According to r2SCAN+D3(BJ)-ATM, the (101) surface of LaAuO (space group P4/nmm) (3.5 Å film) has a CBM depth below vacuum of 2.38 eV.

According to HSE, a neutral Ga vacancy (site 5 of 5) in InGa5As3Sb3 (space group Pmm2) (24-atom cell) has a theoretical largest eigenvalue gap in the neighborhood of the Fermi level of 0.400 eV and a theoretical ε(lowest unoccupied) − ε(highest occupied) of 0.000 eV.

At the GGA-PBEsol level, Pd substituting for Cd in zinc-blende CdS (space group F-43m) (1 in 16) shows a net magnetic moment of the simulation cell (spin only) of 2 μB and a largest local magnetic moment (spin contribution) of 0.792 μB.

At the r²SCAN level, U3Ru2RhSn3 (space group P-6) shows a DOS within ~0.4 eV of E_F of 1.073 states/eV per atom, a degree of spin polarisation around E_F of 47.99 % and a largest local magnetic moment (spin contribution) of 2.045 μB.

At the SevenNet-l3i5 (machine-learned potential) level, MnAu3 (space group P6_3/mmc) (remark: not the ground state) shows a ΔH_f of -0.03 eV/atom.

At the r²SCAN level, substitutional Bi on the S site (Bi_S) in Ag2HgSnS2Te2 (space group C2) (1 in every 8 substituted) shows an a of 13.94 Å, a b-axis lattice constant of 6.133 Å, a lattice parameter c of 6.093 Å, an average distance from the dopant site to its 4 nearest neighbors of 2.839 Å and a volume change per atom of 2.125 %.

At the optPBE-vdW level, a neutral Ru vacancy (V_Ru) in Sr2RuGa3 (space group P6_3/mmc) (36-atom host supercell, chemical potentials taken from the elemental phases) (remark: doubtful: it includes the strain energy of another functional's geometry) shows a formation energy of 1.53 eV.

At the DFT-LDA level, the BaAu2BiSb(100) surface (space group P4/nmm) (9.9 Å thick) shows a specific surface energy of 0.79 J m⁻².

At the r²SCAN level, the BeH2(110) surface (space group I-42d) (5.6 Å thick) shows a CBM depth below vacuum of 3.18 eV.

According to rVV10, a 2D form of ordered CrSeCl0.5I0.5 (space group Pmm2) (1-layer) (remark: doubtful) has a VBM depth below vacuum of 6.28 eV.

At the EAM (force field) level, the Pt7Au2(0001) surface (space group P-31m) (6.9 Å thick) shows a specific surface energy of 1.64 J m⁻².

According to DFT-LDA, a neutral Sn vacancy (V_Sn) in La5SnGe2 (space group Fmmm) (32-atom host supercell, chemical potentials taken from the elemental phases) (remark: doubtful: it includes the strain energy of another functional's geometry) has a formation energy of 3.32 eV.

According to PBEsol+DMFT, Mn2FePdNi2 (space group P4mm) has a theoretical VBM–CBM gap of 0.00 eV.

According to GGA-PBEsol, Zn substituting for Mn in Heusler Co2MnGa (space group Fm-3m) (1 in 8) (remark: doubtful) has a net magnetic moment of the simulation cell (spin only) of 27.99 μB.

According to r²SCAN, a neutral Ta vacancy (V_Ta) in ordered Zr0.5Ti0.5TaSi4 (space group Amm2) (periodic cell with 36 atoms) has a DOS within ~0.4 eV of E_F of 0.295 states/eV per atom.

At the r²SCAN level, TaNi14Zn (space group P4/mmm) shows an a of 5.000 Å and a lattice parameter c of 7.066 Å.

At the r²SCAN level, the (100) surface of Rb2VF2Br4 (space group I4/mmm) (11.2 Å film) shows a VBM depth below vacuum of 6.42 eV.

According to vdW-DF-cx, the Fe8Si(110) surface (space group I4/mmm) (10.3 Å thick) has a DOS within ~0.2 eV of E_F of 1.085 states/eV per atom, a degree of spin polarisation around E_F of -22.20 % and a largest local magnetic moment (spin contribution) of 2.559 μB.

According to r²SCAN, a neutral Zr vacancy (V_Zr) (site 1 of 2) in Zr4SnC2Sb (space group P-6m2) (periodic cell with 32 atoms) has a DOS within ~0.4 eV of E_F of 0.376 states/eV per atom.

According to SG4, ZrAuGe2 (space group P4/mmm) has a DOS within ~0.4 eV of E_F of 0.450 states/eV per atom.

At the HSE level, Cs2KMoCl6 (space group Fm-3m) shows a theoretical density of 3.135 g/cm^3, an average nearest-neighbor distance ⟨d_NN⟩ of 2.789 Å, an a of 10.91 Å and an average Cl nearest-neighbor distance of 2.449 Å.

At the HLE17 level, S substituting for Br in InSnVBr6 (space group P312) (1 in 18) shows a net magnetic moment of the simulation cell (spin only) of 5 μB and a largest local magnetic moment (spin contribution) of 2.205 μB.

At the GGA-PBEsol level, the (10-11) surface of Ba2SrSb2 (space group P-3m1) (12.3 Å film) shows a CBM depth below vacuum of 1.93 eV.

At the HSE level, a neutral F vacancy (V_F) in CsNaHgF6 (space group P312) (27-atom host supercell, chemical potentials taken from the elemental phases) (remark: doubtful: it includes the strain energy of another functional's geometry) shows a formation energy of -1.35 eV.